Within HSE06, a 2D sheet of ZrSSe is found to have an electron affinity of 5.04 eV.
anti-CdI2-type Ta2C(10-10) surface (8.0 Å film) was studied in PET-OMat-S (machine-learned potential), where its surface energy equals 3.20 J/m2.
Experimentally, Tl3AsSe3 (R3m) has a band gap of 1.3 eV. Within GW (G₀W₀@PBE), Tl3AsSe3 (R3m, #160) is found to have a computed band gap of 1.38 eV.
Within PBEsol, CdP4(010) surface (P21/c, #14) (10.2 Å film) (remark: doubtful: the cells may differ in a second way, such as a distortion that only some of them made, so their differences needn't come from the stated change) is found to have an electron affinity of 4.29 eV.
Within HSE06, a 2D sheet of Pb3SnI8 is found to have a computed band gap of 2.85 eV.
Within PET-OMAD-S (machine-learned potential), the neutral oxygen vacancy (site 6 of 6) in gamma-WO3 (32-atom cell, W-rich) is found to have a formation energy of 1.24 eV.
Within PBEsol, an antimony substitutional on sulfur (site 4 of 4) in 8H-ZnS (1 in 24) is found to have a substitution energy of 3.20 eV.
Within r2SCAN, the (001) surface of PtNi3 (C2/m) (8.5 Å film) (remark: doubtful: it includes the strain energy of another functional's geometry) is found to have a surface energy of 1.91 J/m2.
A slab model of the (111) surface of ThTl3 (about 11 Å thick, with Lu for the outermost Th) was studied in rev-vdW-DF2 (remark: doubtful), where its density of states within about 0.2 eV of the Fermi level equals 0.707 states/eV per atom.
Within MACE-MPA-0 (machine-learned potential), α-Ge(111) surface (9.9 Å film, hydrogen-capped) is found to have a surface energy relative to the bulk and H2 molecules of 0.290 J/m².
Within PBE, In2GaAlSb4(010) surface (Cm, #8) (9.1 Å film) is found to have a surface energy of 0.40 J/m2.
RhCo(10-10) surface (P63/mmc, #194) (4.6 Å film) was studied in PBE, where its work function equals 4.91 eV.